Computed values

formula; symmetry; case; theory; remark; result
Ca2CoNi3P4; P-4m2; -; r2SCAN; -; "DOS within ~0.4 eV of E_F 0.443 states/eV per atom; spin polarisation near the Fermi level -3.86 %; highest spin magnetic moment among all atomic sites 1.303 μ_B"
LaYAsSb; No. 160; La_Y[0], 28 atoms/cell; LDA; -; DOS within ~0.4 eV of E_F 0.184 states/eV per atom
TiN; -; La_Ti, 1 in every 27 substituted; r²SCAN+SOC; -; DOS within ~0.4 eV of E_F 0.395 states/eV per atom
Hf2ZrTaFe8; No. 156; -; PBEsol; -; "DOS within ~0.4 eV of E_F 1.109 states/eV per atom; spin polarisation near the Fermi level -11.34 %; highest spin magnetic moment among all atomic sites 1.578 μ_B"
Ni3In; Pm-3m; Ge substituting for In, 12.5% Ge; PBEsol; -; "DOS within ~0.4 eV of E_F 1.103 states/eV per atom; spin polarisation near the Fermi level -26.07 %; total spin magnetic moment of the cell 5.004 μ_B; highest spin magnetic moment among all atomic sites 0.243 μ_B"
Pt2Co4Ni3IrAl10; No. 8; -; PBEsol; -; "DOS within ~0.4 eV of E_F 0.530 states/eV per atom; spin polarisation near the Fermi level -9.32 %; highest spin magnetic moment among all atomic sites 0.628 μ_B; ΔH_mix relative to PtCo2Ni2Al5 (R3m) and PtCo2Ir2Al5 (R3m) 5.031 meV per atom"
SrPd2GeP; No. 107; Pt_Pd, 1 in every 10 substituted; rev-vdW-DF2; -; DOS within ~0.4 eV of E_F 0.496 states/eV per atom
Hf3Ge2; No. 127; Ta_Hf (6-fold site), 8.33% Ta substitution; r2SCAN; -; DOS within ~0.4 eV of E_F 0.550 states/eV per atom
ScPd6Sn2; No. 189; -; HSE06; -; DOS within ~0.4 eV of E_F 0.235 states/eV per atom
Ba2Mg17; R-3m; -; HSE06; -; DOS within ~0.4 eV of E_F 0.457 states/eV per atom
L12 Mn3Pt; Pm-3m; Sn substituting for Pt, 25% Sn; AM05; -; "DOS within ~0.4 eV of E_F 1.108 states/eV per atom; spin polarisation near the Fermi level -36.69 %; total spin magnetic moment of the cell 44.13 μ_B; highest spin magnetic moment among all atomic sites 3.489 μ_B"
Hf3ZrTi2N6; No. 1; -; GAM; -; DOS within ~0.4 eV of E_F 0.374 states/eV per atom
Mg3Hf3Zr; P63/m; -; TM; -; DOS within ~0.4 eV of E_F 0.850 states/eV per atom
L21 Co2FeAl; -; Ge_Co, 1 in every 16 substituted; MS-PBEl; -; "DOS within ~0.4 eV of E_F 0.277 states/eV per atom; spin polarisation near the Fermi level 34.57 %; total spin magnetic moment of the cell 41 μ_B; highest spin magnetic moment among all atomic sites 2.871 μ_B"
RhAl5; No. 140; -; r²SCAN+SOC; -; DOS within ~0.4 eV of E_F 0.295 states/eV per atom
Cu2InBi2Se2O4; I4/mmm; -; HSEsol; -; DOS within ~0.4 eV of E_F 0.183 states/eV per atom
Sr3Zn6Ga3PbGe2; No. 42; -; PBEsol; -; "DOS within ~0.4 eV of E_F 0.262 states/eV per atom; ΔH_mix relative to SrZn2GaGe (I4mm) and SrZn2GaPb (I4mm) 2.621 meV per atom"
La2PdGe2; No. 12; Pt_Pd, 1 in every 6 substituted; r²SCAN+rVV10; -; DOS within ~0.4 eV of E_F 0.539 states/eV per atom
BaLaPd2As2; No. 164; V_La[0], 24 atoms/cell; vdW-DF-cx; -; DOS within ~0.4 eV of E_F 0.712 states/eV per atom
La5Pb2O12; C2/m; -; HSE12; -; DOS within ~0.4 eV of E_F 0.507 states/eV per atom
ZrCuAl2; No. 12; Ta_Zr (16-fold site), 1 in every 9 substituted; r2SCAN; -; DOS within ~0.4 eV of E_F 0.275 states/eV per atom
PuPd5Al2; No. 12; -; HISS; -; "DOS within ~0.4 eV of E_F 0.204 states/eV per atom; highest spin magnetic moment among all atomic sites 4.789 μ_B"
CoPt7; No. 225; Mn_Co, 1 in every 4 substituted; PBEsol; -; "DOS within ~0.4 eV of E_F 1.286 states/eV per atom; spin polarisation near the Fermi level -25.28 %; total spin magnetic moment of the cell 16.53 μ_B; highest spin magnetic moment among all atomic sites 3.974 μ_B"
In2PAs; P4/mmm; Se substituting for As, 1 in 8; r²SCAN+SOC; -; DOS within ~0.4 eV of E_F 0.443 states/eV per atom
RuIr7; No. 225; V_Ir[0] (next to 12 Ir), 32 atoms/cell; optB86b-vdW; -; DOS within ~0.4 eV of E_F 0.991 states/eV per atom
2H-NbS2; P63/mmc; Li substituting for Nb, 1 in 8; GFN1-xTB (tight binding); doubtful: it relaxed to a cell whose proportions differ from the given one's by over 8%; DOS within ~0.4 eV of E_F 0.870 states/eV per atom
Pt2Ag3; R-3m; Cu substituting for Ag (next to 6 Ag and 6 Pt), 1 in 21; rev-vdW-DF2; -; DOS within ~0.4 eV of E_F 0.404 states/eV per atom
Au2CuSn4; No. 12; Sn_i[0], 28 atoms/cell; SG4; -; DOS within ~0.4 eV of E_F 0.386 states/eV per atom
La8Bi3Te4Se; No. 166; -; BEEF-vdW; -; DOS within ~0.4 eV of E_F 0.720 states/eV per atom
Fe6Co2PtNi; No. 99; Al_Fe (next to 8 Fe), 16.7% Al substitution; PBEsol; -; "DOS within ~0.4 eV of E_F 0.856 states/eV per atom; spin polarisation near the Fermi level -46.71 %; total spin magnetic moment of the cell 16.55 μ_B; highest spin magnetic moment among all atomic sites 2.834 μ_B"
Y3IrRhPtZn3; No. 143; V_Y[0], 27 atoms/cell; r²SCAN+SOC; -; DOS within ~0.4 eV of E_F 0.449 states/eV per atom
PtAu3; No. 12; V_Au[0] (site 2 of 3), 32 atoms/cell; HISS; -; DOS within ~0.4 eV of E_F 0.180 states/eV per atom